{"compound": "BaTaVO6", "space_group": "Pc", "method": "r2SCAN meta-GGA", "maximum electromechanical coupling coefficient k_t² [%]": 16.7, "d33,max [pC/N]": 36.0, "largest e33 over all crystal orientations [C/m²]": 3.76, "largest thin-film transverse piezoelectric coefficient e31,f [C/m²]": 2.95, "g33,max [mV m/N]": 69.4, "(e31,f²/ε)_max [GPa]": 22.5}
{"compound": "BaSrSeS", "space_group": "R3m", "system": "temperature: 300, carriers: electrons, doping: 19", "method": "AMSET in r2SCAN with spin-orbit coupling", "electron mobility at 300 K (AMSET) [cm²/(V s)]": 26, "thermoelectric power from AMSET for 10¹⁹ electrons/cm³ at 300 K [μV/K]": -284, "AMSET-calculated power factor (PF) at 300 K, maximised over electron concentration [μW/(cm K²)]": 19.9}
{"compound": "Zn5Al", "space_group": "Cmmm", "method": "r2SCAN, quasi-harmonic to first order", "r²SCAN orientation-averaged coefficient of linear thermal expansion at 300 K [ppm/°C]": 27.6, "Grüneisen γ (300 K, r²SCAN)": 2.58}
{"compound": "sodium bichromate", "space_group": "C2/m", "experimental value": "Na2Cr2O7 (P-1): density = 2.52 g/cm³ (286 K), cohesive energy = 4730.6 kJ/mol (enthalpy of atomisation at 298 K)", "method": "r2SCAN meta-GGA", "volumetric mass density [g/cc]": 2.71, "E_compound − E_competing phases [meV/atom]": -21, "E_coh [eV/atom]": 4.59}
{"compound": "LiAlSeS", "space_group": "Cc", "method": "HSE06 hybrid DFT", "calculated minimum vertical gap between the valence and conduction bands [eV]": 4.19, "volumetric mass density [g/cc]": 2.80, "E_compound − E_competing phases [meV/atom]": 6}
{"compound": "CaPt2Ge2", "space_group": "P4/nmm", "method": "DFT (PBEsol)", "volumetric mass density [g/cc]": 10.35, "DOS at EF [per eV per atom]": 0.46}
{"compound": "Na3AgBr2", "space_group": "P4/nmm", "method": "the learned potential PET-MAD, at its own relaxed structure and not DFT's", "equilibrium volume predicted by a machine-learned interatomic potential [Å3/atom]": 27.74, "MLFF-predicted E_form after MLFF relaxation [eV/atom]": -1.144, "ΔE_MLIP vs. competing phases (all phases MLIP-relaxed) [meV/atom]": 80}
{"compound": "LiAt", "space_group": "Fm-3m", "system": "temperature: 300", "method": "self-consistent phonons (a learned potential corrected by r2SCAN+rVV10, on DFT's structure as the potential relaxed it when warm)", "lowest static phonon frequency in the supercell at 300 K (SCPH, r2SCAN-corrected potential) [cm-1]": 21, "SCPH static frequency of the lowest cell-doubling phonon at 300 K with an r2SCAN-corrected MLIP [cm-1]": 34, "static frequency of the lowest-lying zone-centre optic mode at 300 K by SCPH with an interatomic potential corrected to the r2SCAN level [cm-1]": 132, "static frequency of the lowest zone-center optical phonon, if polar, at 300 K (SCPH, r2SCAN-corrected potential) [cm-1]": 132, "lattice anharmonicity σ from SCPH at 300 K, structure optimised using a machine-learned force field corrected to r²SCAN with rVV10 dispersion": 0.46, "SCPH lattice vibrational free energy at 300 K (r2SCAN-corrected machine-learned force field) [meV/atom]": -63.1}
{"compound": "FeGaTe2", "space_group": "C2/m", "method": "r2SCAN+rVV10", "formation energy per atom [eV/atom]": -0.2}
{"compound": "LiRaCl3", "space_group": "R-3c", "method": "DFT (PBEsol)", "net magnetic moment μ [μ_B/atom]": 0.0}
{"compound": "NaZn2ReN4", "space_group": "P-1", "method": "r2SCAN meta-GGA", "V/N [Å3/atom]": 13}
{"compound": "half-Heusler HfIrSb", "space_group": "F-43m", "system": "temperature: 300, carriers: electrons, doping: 19", "method": "AMSET in r2SCAN with spin-orbit coupling", "electron mobility at 300 K (AMSET) [cm²/(V s)]": 341, "thermoelectric power from AMSET for 10¹⁹ electrons/cm³ at 300 K [μV/K]": -139, "AMSET-calculated power factor (PF) at 300 K, maximised over electron concentration [μW/(cm K²)]": 9.8}
{"compound": "VSi", "space_group": "P2_13", "method": "DFT (PBEsol)", "phonon contribution to the resistivity at T = 300 K along the best-conducting axis [micro-ohm cm]": 27.10, "ratio of the resistivity along the least conductive direction to that along the most conductive": 1.00, "electrical resistivity of a square nanowire 8 nm wide at 300 K [micro-ohm cm]": 48.0}
{"compound": "calcium hexafluorozirconate", "space_group": "P4_2/m", "method": "r2SCAN meta-GGA", "volumetric mass density [g/cc]": 3.99, "E_compound − E_competing phases [meV/atom]": 6, "E_coh [eV/atom]": 5.77}
{"compound": "BaHoNi2O6", "space_group": "P4/mmm", "method": "r2SCAN meta-GGA", "remark": "4f moments left out", "net magnetic moment μ [μ_B/atom]": 0.1}
{"compound": "NaLi4", "space_group": "I4/m", "method": "r2SCAN meta-GGA", "V/N [Å3/atom]": 24}
{"compound": "Zn3Se2Br2", "space_group": "Pmc2_1", "method": "HSE06+D3", "net magnetic moment μ [μ_B/atom]": 0.0}
{"compound": "ZrIr2B2", "space_group": "P3_1", "method": "r2SCAN meta-GGA", "formation energy per atom [eV/atom]": -0.7}
{"compound": "Zr2CoAs2", "space_group": "P63/mmc", "method": "r2SCAN meta-GGA", "V/N [Å3/atom]": 17}
{"compound": "Ra2CaCl6", "space_group": "Immm", "method": "r2SCAN+rVV10", "formation energy per atom [eV/atom]": -2.9}
{"compound": "tin(II) sulfide", "space_group": "Cmc2_1", "experimental value": "SnS (orthorhombic, Pnma): band gap = 1.08 eV", "method": "HSE06 hybrid DFT", "calculated Eg [eV]": 0.5}
{"compound": "Na2SnBi", "space_group": "P4/mmm", "method": "r2SCAN+rVV10", "photon-energy span of the optically clear window above the lowest-lying plasmon mode [eV]": 0.00, "hyperbolic bandwidth [eV]": 1.35, "C* value in CIELAB colour space": 3, "lightness L*": 85, "CIELAB red–green component": 0.00, "b*": -3}
{"compound": "SrAg2GeSe4", "space_group": "I222", "system": "temperature: 300", "method": "Boltzmann equation in PET-MAD, on a structure that the potential relaxed and DFT didn't", "fractional contribution of the wave-like channel to κph at T = 300 K from the BTE using a machine-learning potential (MLP) [%]": 24, "fraction of the scattering of heat-carrying phonons arising from four-phonon (4ph) processes at 300 K in a Boltzmann transport calculation with a machine learning interatomic potential (MLIP) [%]": 17, "MLIP-BTE mean free path Λ50 at 50% thermal conductivity accumulation at 300 K [nm]": 10.7}
{"compound": "Nd3Si2C2", "space_group": "Cmmm", "method": "r2SCAN meta-GGA", "V/N [Å3/atom]": 21}
{"compound": "Lu2Pd2Pb", "space_group": "P4/mbm", "method": "r2SCAN+rVV10", "current spin polarisation (positive for majority spin) [%]": 0.0, "r.m.s. velocity on the Fermi surface [10⁵ m/s]": 6.05, "lowest Drude plasma frequency in any crystal direction [eV]": 3.95, "ρλ figure of merit [10⁻¹⁶ Ω m²]": 14.7, "ρ × λ (best axis) [10⁻¹⁶ Ω m²]": 10.8, "resistivity–mean free path product along the least favorable axis [10⁻¹⁶ Ω m²]": 18.1}
{"compound": "KMg4BiAs2", "space_group": "P4mm", "method": "r2SCAN meta-GGA", "formation energy per atom [eV/atom]": -0.7}
{"compound": "BaPdSb", "space_group": "P-6m2", "method": "DFT (PBEsol)", "phonon contribution to the resistivity at T = 300 K along the best-conducting axis [micro-ohm cm]": 24.17, "ratio of the resistivity along the least conductive direction to that along the most conductive": 11.08, "phonon-limited electrical resistivity at 77 K from the Ziman formula [micro-ohm cm]": 7.61, "phonon-limited temperature coefficient of resistivity α (300 K) [% per K]": 0.34, "electron momentum relaxation time at 300 K (Drude model) [fs]": 8.3, "DFT-PBEsol intraband plasma frequency [eV]": 4.13}
{"compound": "Mn2AuHg", "space_group": "Fm-3m", "method": "r2SCAN, from the Fermi surface", "⟨ħω_p⟩ [eV]": 5.66}
{"compound": "RuBr2F", "space_group": "Immm", "method": "r2SCAN+rVV10", "formation energy per atom [eV/atom]": -0.9}
{"compound": "PtAlSi", "space_group": "Pnma", "method": "r2SCAN meta-GGA", "formation energy per atom [eV/atom]": -0.8}
{"compound": "actinium nitride", "space_group": "Fm-3m", "system": "start: HSE06", "method": "G0W0 from HSE06", "lowest direct QP gap from one-shot GW starting from HSE06 [eV]": 0.82, "smallest vertical gap relative to the band gap Eg, both from HSE06-based G₀W₀ [eV]": 0.00}
{"compound": "RbAgZnS2", "space_group": "P2_1/c", "system": "temperature: 300", "method": "r2SCAN+rVV10", "phonon thermal conductivity along the c axis at 300 K from r2SCAN Boltzmann transport calculations [W/(m·K)]": 0.76}